Computed values

Calculations on an O atom (bonded to 1 In, 1 Ga and 2 Zn at 1.90 to 2.18 Å) in low-density non-crystalline InGaZnO4 (mass density 5.53 g/cm³) (sample 7, generated by quenching, no defect introduced) with r2SCAN with semicore states (remark: such values missed their lab check; a learned potential made the glass; the sign means little, as η is near 1) yield a quadrupole coupling C_Q of ¹⁷O of 1.82 MHz.